Calculated properties

At the RPBE level, diffusion of titanium atoms along the Σ9 coincidence-site-lattice symmetric tilt boundary (221)[1-10] in fcc rhodium (remark: the same calculation in r2SCAN missed its lab check) shows a segregation energy relative to the most stable site in bulk Rh (negative = favourable) of -0.16 eV.